Computed values

* elementary step RuO$_{2}$* + * → RuO* + O* on Ru(0001): harmonic transition-state theory on r2SCAN+rVV10//rev-vdW-DF2 (remark: the same calculation in rev-vdW-DF2 missed its lab check on barriers) log10 of the forward rate constant in s⁻¹ (200 °C) 10.9, log10 of the forward rate constant in s⁻¹ (300 °C) 11.3, log10 of the forward rate constant in s⁻¹ (400 °C) 11.5, log10 of the backward rate constant in s⁻¹ (300 °C, per site at unit coverages) 7.0, log10 of the reaction probability per collision from the gas (300 °C) 0.0
* Mo(CO)6* dissociation into Mo(CO)5* and CO* on H-precovered Mo(110) (4.6 H/nm²), 1.75 nm² of surface per periodic cell: harmonic transition-state theory on optB88-vdW//rev-vdW-DF2 (remark: the same calculation in rev-vdW-DF2 missed its lab check on clean surfaces' barriers; may be too fast, as any rise to the separated fragments isn't counted) log10 of the forward rate constant in s⁻¹ (200 °C) 12.0, log10 of the forward rate constant in s⁻¹ (300 °C) 12.1, log10 of the forward rate constant in s⁻¹ (400 °C) 12.2, log10 of the reaction probability per collision from the gas (300 °C, if the layer doesn't block it) 0.0
* reaction AlH(hfac)* → Al(hfac)* + H* on Ir(111), hfac: hexafluoroacetylacetonate: harmonic transition-state theory on optB88-vdW//rev-vdW-DF2 (remark: the same calculation in rev-vdW-DF2 missed its lab check on barriers; a bond is so stretched that an adsorbate may be little more than its pieces; the barrier may be far too high, as the path may not begin at the reactant's lowest pose) log10 of the forward rate constant in s⁻¹ (200 °C) 7.3, log10 of the forward rate constant in s⁻¹ (300 °C) 8.2, log10 of the forward rate constant in s⁻¹ (400 °C) 8.8
* the reaction CHCHCHCCHCHC* → CCHCHCCHCHC* + H* on Rh(211): harmonic transition-state theory on optB88-vdW//rev-vdW-DF2 (remark: the same calculation in rev-vdW-DF2 missed its lab check on barriers) log10 of the forward rate constant in s⁻¹ (200 °C) 12.5, log10 of the forward rate constant in s⁻¹ (300 °C) 12.6, log10 of the forward rate constant in s⁻¹ (400 °C) 12.7, log10 of the backward rate constant in s⁻¹ (300 °C, per site at unit coverages) 6.9